DFT results

3R-MoS2 in R3m, Hf on Mo's site, with the pure elements as reservoirs by HSE06 hybrid DFT (remark: a hybrid suits this metal reservoir poorly; not checked against measurements) => formation energy E_f of the defect with charge -2 for a Fermi level at the top of the valence band 0.11 eV
SiO₂(101) (α-cristobalite, 4.9 single silanols/nm²), band of the Hf-Cl stretch of Cl bonded to Hf (the higher in wavenumber of 2 such; one mode per cell) at the reacting site after the step Si-O-H* + HfCl4 → Si-O-HfCl3* + HCl (earlier: SiCl4 binds at O-H and loses Cl as HCl, then H2O replaces the grafted group's Cl with OH, releasing HCl (three times)), supercell cross-section 1.6 nm² by rev-vdW-DF2 (remark: the product may have lower forms) => average length of the stretching bonds 2.336 Å